compound	space group	case	method	density of states N(E) averaged over approximately E<sub>F</sub> ± 0.4 eV [states/eV per atom]
Ir<sub>2</sub>Y	No. 194	tantalum at the yttrium position (Ta<sub>Y</sub>), 8.33% Ta	HSE06	0.445
Mo<sub>5</sub>Sb<sub>4</sub>	No. 87	lead at the antimony position (Pb<sub>Sb</sub>), 1 in 12	r²SCAN	0.568